DFT results

Task: estimate the r2SCAN result for Er2LaSi4 (Immm) (remark: 4f levels left out).
Answer: calculated band gap 0.0 eV

Q: What does r2SCAN give for Ag2O3Si (P212121)?
A: The calculated band gap is 1.0 eV.

Q: What does HSE06 give for Ca3MgSe4 (P4/mmm)?
A: The calculated band gap is 3.0 eV.

Q: What does HSE06 give for GeLaO6Sb (P312)?
A: The calculated band gap is 5.5 eV.

Q: What does HSE06 give for NaInSe2 (Fd-3m)?
A: The calculated band gap is 1.9 eV.

Task: estimate the r2SCAN+rVV10 result for GaO4ScZn (P4122).
Answer: calculated band gap 3.9 eV

Task: estimate the r2SCAN0 result for Ca2MgO3 (P-3m1).
Answer: calculated band gap 6.9 eV

Task: estimate the r2SCAN+U result for NbVO4 (C2/m).
Answer: calculated band gap 1.5 eV

Task: estimate the r2SCAN0 result for Ca3MgO4 (Cmmm).
Answer: calculated band gap 6.7 eV

Q: What does r2SCAN+rVV10 give for O2Ta3 (Aem2)?
A: The calculated band gap is 0.0 eV.

Task: estimate the r2SCAN+U result for RbCrV2O7 (P21/c).
Answer: calculated band gap 2.5 eV

Task: estimate the r2SCAN result for AlTh (Cmcm).
Answer: calculated band gap 0.0 eV